Simulation summary

[RPBE//rev-vdW-DF2] CH₃C(C)CH₂ on Al/Ni-terminated NiAl(110) (remark: the same calculation in rev-vdW-DF2 missed its lab check): formation energy (against CH4(g) and H2(g)) = 5.61 eV
[rev-vdW-DF2] adsorbed Ti(CH₃C(CH₃)O) fragment on the Al-terminated (110) facet of Al₃Ti: net Bader charge on the adsorbate = -0.57 e, work function change on adsorption (one adsorbate per 1.4 nm²) = -0.43 eV, highest harmonic wavenumber of the adsorbate = 3015 cm-1
[RPBE//rev-vdW-DF2] the reaction CH3CO* → CH2CO* + H* on Ir(111) precovered with 7.8 CO per nm², 1.03 nm² cell (remark: the layer rearranges into a higher form than its reference, and a lower one may exist): activation barrier from the adsorbed reactant = 1.57 eV, reverse activation barrier from the separately adsorbed products = 0.76 eV, energy of the transition state less that on the clean surface, both relative to the gas = 1.31 eV
[HSE06 on r2SCAN+rVV10 geometries] unsupported (100) nanosheet comprising 6 cationic layers of m-Hf₀.₅Zr₀.₅O₂ (P21/c), plane-by-plane Hf/Zr ordering, uncovered surfaces (remark: not checked against measurements): surface energy (mean of both faces) = 1.72 J/m2, energy relative to the bulk monoclinic (P21/c) phase = 489.4 meV per cation, magnitude of the difference between its faces' vacuum levels = 0.00 eV
[DFT-PBEsol] tetragonal (P42/nmc) phase of Hf₀.₅Zr₀.₅O₂ doped with La on 12.5% of cation sites, with 3.12% of the O sites vacant for charge compensation, 0 GPa, Hf₁₄Zr₁₄La₄O₆₂ quasirandom supercell, single configuration (remark: not checked against measurements; the tetragonal cell is distorted, and is tetragonal only on average): calculated band gap (counting any defect levels) = 3.87 eV
[ωB97M(2)//PBE0-D3(BJ)] the gas-phase reaction BiH2(CF3) → BiH + CHF3 (remark: not checked against measurements; spin-orbit coupling is treated only roughly): reaction enthalpy at 298 K = -35.3 kJ/mol
[PBEsol + Kubo-Greenwood] VSi2 in P6222, randomly placed Si vacancies, 3.2 per 100 lattice sites, or 5% of the Si sites, atoms at rest, averaged over directions (remark: not checked against measurements; the host has few or slow carriers, so it may be off severalfold): residual resistivity = 127 μΩ cm, residual resistivity per defect concentration = 40 μΩ cm per % of sites
[r2SCAN+rVV10 in VASP] SiH₄/IrO₂(110), clean surface, molecular adsorption, coverage 0.83 nm⁻² (remark: this method missed its lab check; the thin slab distorts; at best metastable, as a reacted form is lower in r2SCAN+rVV10): adsorption energy (negative if bound) = -1.63 eV
[ωB97M(2)//PBE0-D3(BJ)] gas-phase reaction Zn(OiPr)2 → Zn(OH)(OiPr) + propene (remark: not checked against measurements): activation enthalpy at 298 K (one step) = 252.5 kJ/mol
[r2SCAN-D4/SMD//B3LYP-D4 with 12 explicit outer waters] the aqueous equilibrium [Cr(H2O)6]³⁺ + C2H4NO2⁻ ⇌ [Cr(C2H4NO2)(H2O)4]²⁺ + 2 H2O, ligand, in any protonation state: glycinate (remark: the same calculation in ωB97M-V/SMD missed its lab check; the method's mean absolute error on like measurements is 1.9 log units): log10 of the binding constant at 25 °C = 10.0
[r2SCAN+rVV10] anatase-type TiO₂ doped with 1 Ti-site Sr and 2 O-site F per 16 formula units, lowest-energy configuration found, relaxed to zero stress, space group P4̄m2 (remark: not checked against measurements): mean bond length of Ti = 1.936 Å, shortest bond of Ti = 1.811 Å, effective coordination number of Ti = 5.8, largest displacement of Ti from its ideal site = 0.22 Å, mean bond length of Sr = 2.406 Å, shortest bond of Sr = 2.405 Å
[r2SCAN+rVV10] pristine monoclinic HfO₂(001), etch step *HfF2 + HF(g) → *HfF2-F + H (on 1 O) (HF splitting its H-F bond; once the site has reacted with 2 HF), surface area of 1.06 nm² per cell (remark: not checked against measurements; other bonds change too; the surface is metastable, as it has a lower form): energy of the same dissociation (from the separated reactants to its lowest product found, which may be bonded otherwise than in the equation) = -1.70 eV
[DFT-r2SCAN] Ga1 N1, nitrogen on the gallium site, charge 0, atom: N with 3 N at 1.55 Å, part of the defect: Bader charge of N (ground state) = -0.01 e, change in the Bader charge of N (from the perfect crystal) = 1.60 e
[ωB97M-V//ωB97X-D3(BJ)] gaseous C2F5, name: pentafluoroethyl radical (remark: not checked against measurements): vertical ionization energy = 10.54 eV, vertical electron affinity = 0.80 eV, anion vertical detachment energy = 2.95 eV
[PBE0-D3(BJ)//ωB97X-D3(BJ)] dissociative electron attachment to gas-phase CH₂FCH=CH₂ giving H⁻ + CH₂FCCH₂, parent molecule: 3-fluoropropene (remark: not checked against measurements): thermochemical threshold energy at 0 K = 3.89 eV
[DFT-r2SCAN] a-In–Ga–Zn–O with cation ratio In:Ga:Zn = 5:1:6, O atom (bonded to 4 In; 2.54 Å from the defect) at interstitial H (charge -1; as H on metal; nearest metals In at 1.9 Å, In at 1.9 Å, In at 2.8 Å, Zn at 3.0 Å and Zn at 3.2 Å) (remark: such values missed their lab check; a learned potential made the glass; usually not the lowest form at this charge): quadrupole coupling C_Q of ¹⁷O = -2.58 MHz, field-gradient asymmetry η = 0.36
[rev-vdW-DF2//r2SCAN+rVV10] amorphous Ta₂O₅ with 4.7 OH/nm², reaction MoCl5 → MoCl4* + Cl* (with one of the surface's O pulled off it and onto the Mo in the product's settled form), A = 1.27 nm² per cell (remark: not checked against measurements; one patch of a glass that a learned potential made; other bonds change too; the slab has a lower form): reaction energy (from the separated reactants to the adsorbed products, with the surface annealed) = -2.30 eV
[r2SCAN-D4/SMD//B3LYP-D4] acidic hydrolysis of SiH(SiH₃)₂–Cl (a cluster model for Si after halogen-based etching) at its Si–Cl bond by H₃O⁺ in water, 1 M etchant, +3 explicit H2O, direct reaction, no adduct formed (remark: this method missed its lab check; probably too high, as the hydronium must stay beside the bond): Gibbs energy of the reactant complex relative to the separated reactants (25 °C) = 36.7 kJ/mol, Gibbs energy of the transition state relative to the separated reactants (Si-O forms and Si-Cl breaks, 25 °C) = 105.4 kJ/mol, Gibbs energy of the product complex relative to the separated reactants (25 °C) = 51.9 kJ/mol
[binary-encounter-Bethe (BEB) theory on Hartree-Fock orbitals with an ωB97M-V threshold] gaseous WEtCl5, name: pentachloro(ethyl)tungsten (remark: not checked against measurements; Hartree-Fock's electronic state may differ from DFT's): total electron-impact ionization cross section at 70 eV = 24.1 Å², total electron-impact ionization cross section at 100 eV = 23.3 Å², total electron-impact ionization cross section at 200 eV = 18.4 Å², total electron-impact ionization cross section at 500 eV = 10.7 Å², total electron-impact ionization cross section at 1000 eV = 6.44 Å²
[r2SCAN+rVV10] periodic (110) heterostructure of alternating B1-phase MgO and CaO layers, 2 and 2 cation planes in turn, stress-free, space group Pmmn (remark: not checked against measurements): share of O in the valence band edge = 0.99, share of Ca in the conduction band edge = 0.91, share of O in the conduction band edge = 0.07
[DD-PBE0] interstitial N₂ in amorphous InGaZnO_x (In:Ga:Zn = 3:1:2), vs. gas-phase N₂, Fermi level set to the CB edge, site by a void, relaxed structure for q = 0: N₂ molecule, zero metal coordination on each N (remark: a learned potential made the glass; not checked against measurements; without dispersion; one site in one model): formation energy (charge 0) = 0.18 eV
[ωB97M-V//ωB97X-D3(BJ)] gaseous AlMe2(OEt), name: ethoxodimethylaluminium: change in the cation's energy on relaxing from the neutral's geometry = -0.68 eV
[RPBE//rev-vdW-DF2] scission of surface-bound Ni(CO)₃ into surface-bound Ni(CO)₂ and CO on the Ni/Si termination of NiSi(111) (remark: this method puts whole depositions too far uphill): reaction energy (each species adsorbed separately) = -0.56 eV
[HSE06 on r2SCAN+rVV10 geometries] Hf₀.₅Zr₀.₅O₂ with the monoclinic P21/c structure, Cd acceptors on 3.12% of the cation sublattice, O-site vacancies (1.56%) providing charge compensation, 0 GPa, Zr₁₆Hf₁₅CdO₆₃ quasirandom supercell, single configuration (remark: not checked against measurements): calculated band gap (counting any defect levels) = 5.08 eV
[HSE06 on r2SCAN geometries] P63mc 4H-SiC with 1.56% substitution of C by Ge (7.6×10²⁰ cm⁻³), neutral impurity under periodic boundary conditions, cubic-like (k) site surrounded by 4 Si, site-symmetry group 3m, cell held at the undoped r2SCAN lattice, without spin-orbit coupling (remark: not checked against measurements; another form is close in energy, and other methods may prefer it; the valence band edge is ill-defined): calculated mean energy of the impurity band in the gap (above the valence band edge) = 0.28 eV, calculated bottom of the impurity band in the gap (above the valence band edge) = 0.12 eV, calculated top of the impurity band in the gap (above the valence band edge) = 0.45 eV, filling of the impurity band in the gap = 100 %, share on Ge of the impurity band in the gap = 24 %, share on Ge's neighbors of the impurity band in the gap = 17 %
[HSE06 on r2SCAN geometries] amorphous Ga-Zn oxide (Ga:Zn = 5:1), O atom (bonded to 3 Ga; 3.03 Å from the defect) at an O vacancy (charge +2; the missing O was bonded to 4 Ga; nearest metals Ga at 1.9 Å, Ga at 2.1 Å, Ga at 2.2 Å, Ga at 2.4 Å and Ga at 3.6 Å) (remark: such values missed their lab check; a learned potential made the glass): quadrupole coupling C_Q of ¹⁷O = 5.70 MHz
[rev-vdW-DF2//r2SCAN+rVV10] Si(100)-(2×1), with one H on each dimer atom, reaction Si-H* + SiH2(NEt2)2 → Si-SiH2(NEt2)* + HNEt2 (ligand exchange on a hydrogen-ended surface), 1.18 nm² cell (remark: not checked against measurements): adsorption energy before reaction (negative if bound) = -0.62 eV, reaction energy (from the separated reactants to the separated products) = 0.07 eV, reaction energy (from the separated reactants to the separated products, at the best site found) = 0.01 eV
[ωB97M(2)//PBE0-D3(BJ)] gas-phase reaction ZnH(CF3) → Zn + CHF3 (remark: not checked against measurements; the program warned about an electronic state): activation enthalpy at 298 K (one step) = 329.0 kJ/mol
[r2SCAN + a Boltzmann size-effect model] B4 V3 in #71, (101)-oriented single crystal, current direction [010], completely diffuse boundary scattering at the surfaces (remark: not checked against measurements; its bulk resistivity comes from a calculation that missed its lab check): thin-film resistivity at 295 K (5 nm thick) = 23.6 μΩ cm, thin-film resistivity at 295 K (10 nm thick) = 17.5 μΩ cm, thin-film resistivity at 295 K (20 nm thick) = 14.2 μΩ cm
[HSE06 on r2SCAN+rVV10 geometries] tetragonal (P42/nmc) phase of Hf₀.₅Zr₀.₅O₂ doped with Sm on 6.25% of cation sites, with 1.56% of the O sites vacant for charge compensation, 0 GPa, Hf₁₅Zr₁₅Sm₂O₆₃ quasirandom supercell, single configuration (remark: not checked against measurements; the tetragonal cell is distorted, and is tetragonal only on average; 4f levels left out): highest filled level relative to the polar Pca21 phase's (aligned at the anions) = -0.08 eV, lowest empty level relative to the polar Pca21 phase's (aligned at the anions) = 0.72 eV
[HSE06//r2SCAN+rVV10] 1L-MoS₂ after S → Cl exchange of 1.4 S per nm², reaction S(surface) + 1/2 Cl2(g) → Cl(surface) + 1/2 S2(g), surface area of 1.40 nm² per cell (remark: not checked against measurements): mean reaction energy (from zero up to this coverage) = 1.69 eV
[r2SCAN+rVV10] Mg-doped wurtzite Al₀.₆₇Sc₀.₃₃N with 12.5% cation substitution and compensating N vacancies on 4.17% of N sites, 0 GPa, Al₂₆Sc₁₆Mg₆N₄₆ quasirandom supercell, single configuration: mean Born effective charge of Al (perpendicular to c) = 2.60 e, mean Born effective charge of Al (along c) = 2.72 e, mean Born effective charge of Sc (perpendicular to c) = 2.93 e, mean Born effective charge of Sc (along c) = 3.28 e, mean Born effective charge of Mg (perpendicular to c) = 1.87 e, mean Born effective charge of Mg (along c) = 2.02 e